Calculated properties

With r2SCAN+U, we obtain for Cu2Ni2O5 (C2/m) a formation energy of -0.9 eV per atom.
Calculations on monoclinic PtSr3N2S2 (P2_1/c) with r2SCAN meta-GGA yield a largest atomic moment of 0.10 μB, a magnetisation of 0.01 T, a size of the spin polarisation at Fermi level of 6 % and a lead of parallel spins over the best other order of 28 meV per magnetic atom.
Calculations on the (11-23) surface of ScNbMn4 (R3m) with r2SCAN+rVV10 yield a surface energy of 2.1 J/m².
Calculations on orthorhombic Ni3La4Ca2N6 (Immm) with r2SCAN meta-GGA (remark: the magnetic order is undecided) yield a net magnetic moment of 0.0 μB per atom.
Calculations on perovskite RhBiO3 with r2SCAN meta-GGA yield a net magnetic moment of 0.0 μB per atom.
With HSE06 hybrid DFT, we obtain for Ac2Ni2HfSb2F4 (P-3m1) a Young's modulus in HSE06 of 112 GPa, a shear modulus in HSE06 of 42 GPa, a bulk modulus in HSE06 of 103 GPa and an acoustic impedance of 37.7 MRayl.
Calculations on orthorhombic Zn5AgC3 (Pmc2_1) (non-spin-polarized) with r2SCAN meta-GGA yield a computed band gap of 0.0 eV.
With r2SCAN+rVV10, we obtain for orthorhombic SnPbCs2 (Ibca) a formation energy of -0.4 eV per atom.
Calculations on rhombohedral Mo3ZnO7 (R3) with r2SCAN meta-GGA yield a volume of 11 Å³ per atom.
Calculations on monoclinic ZrPtY2O6 (C2/m) with r2SCAN meta-GGA yield a shear modulus of 70 GPa and a Young's modulus of 187 GPa.
With r2SCAN meta-GGA, we obtain for V2WB2C2 (P63/mmc) (no spin) a volume of 9 Å³ per atom.
With r2SCAN meta-GGA, we obtain for rhombohedral Co7AgLa3Sr3O21 (R3) a largest atomic moment of 2.50 μB, a magnetisation of 0.51 T, a size of the spin polarisation at Fermi level of 15 % and a lead of parallel spins over the best other order of 25 meV per magnetic atom.
Calculations on W26S53 (Cm) with r2SCAN+D4 yield a net magnetic moment of 0.0 μB per atom.
Calculations on BaCoPd4 (P-6m2) (double counting: fixed, bands: r2scan, kelvin: 600) with r2SCAN+DMFT at 600 K with a fixed double counting yield a magnetic ions' share of the states at the poorer edge of the gap by DMFT, taken as 0 if there is no gap or a wide band sets it of 0.00 %.
With r2SCAN meta-GGA, we obtain for monoclinic TcN2 (P2_1/c) a formation energy of 0.1 eV per atom.
With r2SCAN meta-GGA, we obtain for hexagonal Y3BO3N2 (P-6m2) a net magnetic moment of 0.0 μB per atom.
With r2SCAN meta-GGA, we obtain for a cubic Ni7LuO12(321) slab (Im-3) a surface energy of 1.6 J/m².
Calculations on rhombohedral SnLu6Sr6Rb8Te7O42 (R-3) with HSE06 hybrid DFT yield a computed least direct gap of 3.72 eV.
With a photovoltaic cell's simulation (drift-diffusion, with HSE06's gap and AMSET on r2SCAN's bands), we obtain for monoclinic AlGaZn2Sb2Se2 (P2_1) (light: sun, lifetime: 1, gap: HSE06, bands: semilocal) a cell efficiency in sunlight of 16.8 %, an open-circuit voltage in sunlight of 1.10 V, a short-circuit current per watt in sunlight of 185 mA/W and a fill factor in sunlight of 83 %.
With r2SCAN+rVV10, we obtain for orthorhombic RbH2SeI (Pmma) a bulk modulus of 8 GPa.
Calculations on monoclinic RuSF2 (P2_1) with r2SCAN+rVV10 yield a computed band gap of 0.1 eV.
Calculations on MnRuSb2 (Pnnm) with r2SCAN+rVV10 yield a density of 8.47 g/cm³, a cohesive energy of 4.14 eV/atom and a states at Fermi level of 0.424 per eV per atom.
Calculations on monoclinic TiGaSc2O5 (Pm) with r2SCAN+U yield a net magnetic moment of 0.0 μB per atom.
With r2SCAN+U, we obtain for triclinic Au2Mn2O5 (P-1) a volume of 12 Å³ per atom.